{"formula": "Au3 Ta1 Te4", "sg": "P-43m", "case": "H interstitial defect", "xc": "r2SCAN+rVV10, against HSE06's band edges", "donor level below the CBM [eV]": 1.49, "acceptor ionization energy ΔEA from the valence band edge [eV]": 0.26, "distance of the deepest charge transition level from the closer band edge [eV]": 0.26, "E_f(H_i⁺, EF = E_VBM) [eV]": 1.46}
{"formula": "Ga1 Li1 Mg1 Se4 Sr1", "sg": "I-4", "case": "As atom occupying a Se lattice site", "xc": "r2SCAN, against HSE06's band edges", "donor level below the CBM [eV]": 2.58, "acceptor ionization energy ΔEA from the valence band edge [eV]": 1.37, "distance of the deepest charge transition level from the closer band edge [eV]": 1.37, "acceptor-related emission peak energy [eV]": 1.48, "classical capture barrier height in the configuration coordinate diagram [eV]": 0.96}
{"formula": "Be3 Te5 Zn2", "sg": "C2", "case": "H interstitial defect", "xc": "r2SCAN, against HSE06's band edges", "donor level below the CBM [eV]": 1.94, "distance of the deepest charge transition level from the closer band edge [eV]": 0.86, "acceptor ionization energy ΔEA from the valence band edge [eV]": 0.86, "E_f(H_i⁺, EF = E_VBM) [eV]": 1.33}
{"formula": "Cu2 Li2 Se1 Si1 Te3", "sg": "Pnma", "case": "H interstitial defect", "xc": "r2SCAN, against HSE06's band edges", "donor level below the CBM [eV]": 1.01, "acceptor ionization energy ΔEA from the valence band edge [eV]": 0.53, "distance of the deepest charge transition level from the closer band edge [eV]": 0.53, "E_f(H_i⁺, EF = E_VBM) [eV]": 1.15}
{"formula": "LiAl2AsS2", "sg": "I-4m2", "case": "P on S's site", "xc": "r2SCAN+rVV10, against HSE06's band edges", "donor level below the CBM [eV]": 2.45, "acceptor ionization energy ΔEA from the valence band edge [eV]": 1.33, "distance of the deepest charge transition level from the closer band edge [eV]": 1.33, "acceptor-related emission peak energy [eV]": 1.01, "classical capture barrier height in the configuration coordinate diagram [eV]": 0.56}
{"formula": "stannous oxide", "sg": "Pca21", "case": "H interstitial defect", "xc": "r2SCAN+rVV10, against HSE06's band edges", "donor level below the CBM [eV]": 0.75, "acceptor ionization energy ΔEA from the valence band edge [eV]": 1.51, "distance of the deepest charge transition level from the closer band edge [eV]": 0.75, "E_f(H_i⁺, EF = E_VBM) [eV]": 0.25}
{"formula": "Pd1 S1 Se1", "sg": "P21/c", "case": "H interstitial defect", "xc": "r2SCAN+rVV10, against HSE06's band edges", "donor level below the CBM [eV]": 0.41, "acceptor ionization energy ΔEA from the valence band edge [eV]": 0.42, "distance of the deepest charge transition level from the closer band edge [eV]": 0.41, "E_f(H_i⁺, EF = E_VBM) [eV]": 0.93}
{"formula": "Al2TeS4", "sg": "I4/m", "case": "interstitial H", "xc": "r2SCAN, against HSE06's band edges", "donor level below the CBM [eV]": 1.13, "acceptor ionization energy ΔEA from the valence band edge [eV]": 1.44, "distance of the deepest charge transition level from the closer band edge [eV]": 1.13, "E_f(H_i⁺, EF = E_VBM) [eV]": 0.28}
{"formula": "Ge1 O8 Si3", "sg": "P-4", "case": "N atom occupying an O lattice site", "xc": "r2SCAN, against HSE06's band edges", "donor level below the CBM [eV]": 6.69, "acceptor ionization energy ΔEA from the valence band edge [eV]": 3.85, "depth of the deepest N level [eV]": 3.17}
{"formula": "potassium selenide", "sg": "Pnma", "case": "As atom occupying a Se lattice site", "xc": "r2SCAN, against HSE06's band edges", "donor level below the CBM [eV]": 2.00, "acceptor ionization energy ΔEA from the valence band edge [eV]": 1.90, "distance of the deepest charge transition level from the closer band edge [eV]": 0.98, "acceptor-related emission peak energy [eV]": 1.37, "classical capture barrier height in the configuration coordinate diagram [eV]": 0.88}
{"formula": "Ba4 Ca4 F19 H5 Sr4", "sg": "P-42m", "case": "Na atom occupying a Ca lattice site", "xc": "r2SCAN, against HSE06's band edges", "donor level below the CBM [eV]": 1.95, "acceptor ionization energy ΔEA from the valence band edge [eV]": 2.02, "distance of the deepest charge transition level from the closer band edge [eV]": 1.95}
{"formula": "Cd1 Hg2 S2 Se1", "sg": "Cmc21", "case": "H interstitial defect", "xc": "a hydrogen-like model (on r2SCAN's band mass)", "remark": "a hydrogen-like estimate", "donor level below the CBM [eV]": 0.00, "distance of the deepest charge transition level from the closer band edge [eV]": 0.00}